Calculated properties

Task: estimate the r²SCAN+D4 result for ZnMo6S14Cl10 in R3m.
Answer: elongation of the crystal's equilibrium form 1 and energy of formation of a 5 nm nanocrystal -0.856 eV atom⁻¹

Task: estimate the r²SCAN result for TiNi4As2 in P42/mnm.
Answer: density ρ 8.10 g/cm³, ΔE vs. competing phases 42 meV/atom, cohesive energy 4.58 eV atom⁻¹ and Fermi-level density of states 0.70 per eV per atom

Task: estimate the HSE result for tetragonal SiS$_2$.
Answer: theoretical minimum direct energy gap 4.33 eV

Task: estimate the PBEsol, harmonic result for intermetallic K$_2$Ca$_7$ in P-3m1.
Answer: lowest non-acoustic phonon frequency at Γ using the PBEsol functional (negative values denote imaginary modes) 16 cm-1, PBEsol wavenumber of the highest mode at q = 0 with no LO-TO correction 155 cm-1, lowest cell-doubling zone-boundary phonon frequency from PBEsol (imaginary frequencies given as negative) 6 cm-1, largest imaginary phonon frequency from PBEsol (shown as negative, 0 if none) 0 cm-1, highest phonon frequency calculated with PBEsol 159 cm-1 and centroid of the PBEsol phonon density of states 99 cm-1